Simulation summary

crystal, symmetry, functional, result, experiment
Ca2MnAs2, Ibam, r²SCAN, magnetic moment per atom 0.0 μB/atom, -
La2NiCrO6, P21/c, r2SCAN+U fit to orders, spin-wave bandwidth (total-energy mapping method) 68 meV; Weiss temperature θ from a fit to spin-configuration energies 120 K; Dsw (energy-mapping method) 54 meV Å², -
Cl3Mg2MnN, P3m1, r²SCAN, density ρ 2.86 g/cm3; signed distance to the hull of all other phases (positive above) 102 meV/atom; E_coh 3.73 eV per atom, -
Cs4P4Pb3S15, P1, r²SCAN, atomic volume 30 Å³ per atom, -
Cs2Se4W, Pnma, r2SCAN+rVV10, atomic volume 36 Å³ per atom, -
AgAuNa2S2, C2/c, HSE06, "calculated smallest direct band-gap energy Eg,dir 3.08 eV", -
Mg4Pd3Bi, P4/mmm, r²SCAN, atomic volume 18 Å³ per atom, -
beta-YF3-type lutetium(III) fluoride, -, r²SCAN, magnetic moment per atom 0.0 μB/atom, -
B6BaCo12, R-3m, r²SCAN, formation energy from the elements -0.1 eV per atom, -
LuNiP, Pnma, r²SCAN, modulus of rigidity 81 GPa; Young's modulus (Y) 206 GPa, -
MnMo2N3, P4/mmm, r²SCAN, magnetic moment per atom 0.0 μB/atom, -
yuanjiangite (AuSn), -, r²SCAN, density ρ 11.39 g/cm3; E_coh 3.47 eV per atom; density of states at the Fermi energy 0.32 per eV per atom, "density = 11.833 g/cm³ (287.8 K, specific gravity of alloy at this composition)"
GaScTe3, P3m1, r2SCAN+D4, formation energy from the elements -0.9 eV per atom, -
BFe2Mn, I-4, r²SCAN, site magnetic moment (max.) 2.72 μB; magnetisation μ0M 2.20 T; absolute value of the spin polarization at EF 30 %; E(lowest non-FM order) − E(FM) 86 meV per magnetic atom, -
Ba2HSb, R-3m, PBE, formation energy from the elements -0.7 eV per atom, -
Mn2TiTaO6, R3, r²SCAN, site magnetic moment (max.) 4.08 μB; magnetisation μ0M 0.00 T; E(lowest non-FM order) − E(FM) -14 meV per magnetic atom, -